First-principles data

Task: estimate the DFT-HSE06 result for delta-zinc chloride.
Answer: computed minimum direct energy gap 5.59 eV

Q: What does r²SCAN+rVV10 give for YRh3Ga2 [No. 74]?
A: The mass density is 8.94 g/cc, the energy above the convex hull of competing phases is 19 meV/atom, the cohesive energy of the solid is 5.47 eV/atom and the DOS at the Fermi level is 0.49 per eV per atom.

Q: What does r²SCAN+rVV10 give for K3Ba3AsP2 [No. 44] (remark: without LO-TO splitting)?
A: The highest phonon wavenumber at q = 0 (without LO–TO splitting) is 197 cm^-1.

Task: estimate the DFT-r2SCAN result for Li2NiSn2 [No. 141].
Answer: magnetic moment per atom 0.00 μB/atom

Task: estimate the DD-r²SCANH with spin-orbit coupling result for BaSrNH [No. 166].
Answer: DD-r²SCANH Eg(min. direct) − Eg(fundamental) 0.03 eV

Task: estimate the DFT-r2SCAN result for SrCaGaSbO6 [No. 146].
Answer: electron density-of-states effective mass 0.39 m_0, electron effective mass in the lightest direction 0.33 m_0, electron effective mass in the heaviest direction 0.42 m_0, interband spacing to the next-higher band at the electron band edge 3.70 eV, hole DOS mass 4.61 m_0 and minimum eigenvalue of the hole effective-mass tensor 1.78 m_0

Task: estimate the DFT-HSE06 result for K3BAs2 [No. 15].
Answer: computed minimum direct energy gap 2.38 eV

Task: estimate the DFT-PBEsol result for Li2OsP2 [No. 127].
Answer: volume 13.6 Å³/atom

Task: estimate the DFT-r2SCAN result for NaMgHg2 [No. 123].
Answer: volume 22.6 Å³/atom

Task: estimate the DFT-r2SCAN result for KNa2(IO3)3 [No. 158].
Answer: optical dielectric constant calculated with r2SCAN 3.24

Task: estimate the PBEsol, fully quasi-harmonic result for LaRhGeSi [Cmcm].
Answer: average linear CTE at 300 K from full quasi-harmonic PBEsol calculations 9.6 ×10⁻⁶ K⁻¹

Task: estimate the DFT-r2SCAN result for Dy2Sc3S6 [No. 15].
Answer: volume 20.6 Å³/atom

Q: What does phonons alone in PBEsol, at 300 K give for LiCoSi4 [No. 140]?
A: The electron λ_mfp(300 K) is 22.3 nm.

Task: estimate the DFT-r2SCAN result for ThNi2Si2 [I4/mmm].
Answer: photon-energy span of the hyperbolic band 0.00 eV, CIELAB chroma 6, L* value 73, a* (redness/greenness) 6, yellowness (b*) -3 and minimum principal-axis plasma energy ħω_p,min 4.10 eV

Q: What does r²SCAN+rVV10 give for Na2CaHg [No. 59]?
A: The volume is 29.2 Å³/atom.

Q: What does Boltzmann equation in r²SCAN give for ZnRh2O4 [Fd-3m] (temperature: 300)?
A: The average κL (r2SCAN, 300 K) is 52.6 W m⁻¹ K⁻¹, the lattice thermal conductivity along the least conductive direction at 300 K (BTE, r2SCAN) is 52.60 W m⁻¹ K⁻¹, the κL anisotropy (max/min) at 300 K from the r²SCAN phonon BTE is 1.00, the average frequency-normalised phonon linewidth at 300 K (Boltzmann transport, r2SCAN) is 0.3 % and the fraction of the phonon thermal conductivity carried by interband tunneling at 300 K (r2SCAN BTE) is 1 %.

Task: estimate the DFT-r2SCAN result for Ti2MoH2 [I4/mmm].
Answer: magnetic moment per atom 0.00 μB/atom

Q: What does r²SCAN+rVV10 give for Tl4SrHgS4 [No. 166]?
A: The formation energy from the elements is -0.75 eV/atom.

Task: estimate the a learned potential, harmonic, on a structure that the potential relaxed and DFT didn't result for KNaAl2Si2O8 [No. 1].
Answer: frequency of the softest zone-centre optic mode with a machine-learning interatomic potential (negative when imaginary) 50 cm^-1, highest Γ-point phonon frequency without LO-TO splitting (machine-learning potential) 1095 cm^-1, lowest phonon frequency at cell-doubling wavevectors from a machine-learning potential (negative if imaginary) 32 cm^-1, frequency of the most unstable phonon mode with a machine-learned interatomic potential (negative, or 0 if all modes are stable) 0 cm^-1, phonon ω_max (MLIP) 1124 cm^-1 and average phonon frequency from a machine-learning interatomic potential 471 cm^-1

Task: estimate the DFT-PBEsol result for Li3Al3(BO3)4 [No. 220].
Answer: ε(0) 4.8

Task: estimate the DFT-r2SCAN result for YAuSiH [No. 164].
Answer: electron-phonon resistivity at 300 K 37.7 micro-ohm cm

Q: What does DFT-r2SCAN give for Ta2O5 [P-1]?
A: The mass density is 7.59 g/cc and the cohesive energy of the solid is 7.30 eV/atom.
As measured, Ta2O5 (phase not stated) has a density of 8.2 g/cm³ (printed as specific gravity). As measured, Ta2O5 (rhombic) has a cohesive energy of 7.1745 eV per atom (0 K).

Q: What does DFT-HSE06 give for NiCoO2 [No. 166]?
A: The magnetic moment per atom is 0.25 μB/atom.

Q: What does DFT-r2SCAN give for LN-type zinc metatitanate?
A: The bulk modulus is 195 GPa.